Computed values

monoclinic CrFeLi2S4 (No. 10) | r²SCAN | formation enthalpy: -1.07 eV atom⁻¹
tetragonal Hg2Se4Sn (No. 82) | HSEsol | calculated minimum direct band gap: 0.97 eV | D_calc: 7.15 g cm⁻³ | energy relative to competing phases: 0 meV atom⁻¹ [measured: density = 7.03 g/cm³ (thiogallate (defect chalcopyrite))]